Formula, Space group, Functional, Maximum dynamically screened moment of a d shell in the paramagnetic state [μB], Maximum instantaneous local moment of a d shell [μB]
Pb3MnBi2O9, P-3m1, PBEsol+DMFT, 3.204, 3.399